Calculated properties

Calculations on Sc3CuC4 [No. 71] with r²SCAN yield an absorption cross section per unit volume of a small sphere in water from 400 to 700 nm of 19 μm²/μm³ and an absorption cross section per unit volume of a small sphere in water from 700 to 1350 nm of 8.9 μm²/μm³.
With r²SCAN, we obtain for Zr2GaSb3 [P-4m2] an absorption cross section per unit volume of a small sphere in water from 400 to 700 nm of 8.6 μm²/μm³ and an absorption cross section per unit volume of a small sphere in water from 700 to 1350 nm of 5.8 μm²/μm³.